DFT results

Within DFT (PBEsol), a (10-10)-oriented surface of Al3FeZr3Si2 (P-62m) (d_slab = 22.8 Å) is found to have an E_surf of 1.72 J/m².
Within r2SCAN meta-GGA, W3Si5C8 (Pm) is found to have a cell parameter a of 5.614 angstrom, a lattice parameter b of 3.080 angstrom and a lattice constant c of 10.52 angstrom.
Within r2SCAN+D3(BJ), phosphorus on the antimony site in paraelectric SbSI (1/8 substitution) is found to have a cell parameter a of 8.650 angstrom, a lattice parameter b of 4.065 angstrom, a lattice constant c of 10.29 angstrom, a mean dopant-site bond length (CN = 3) of 2.180 angstrom and a change in average atomic volume of -0.150 %.
Within DD-RSH-CAM, Sn2SiN4 (Imma) is found to have a calculated energy band gap of 2.39 eV.